According to HSE06@PBE, SrCdAsF in P4/nmm has a theoretical band-gap energy of 1.7 eV.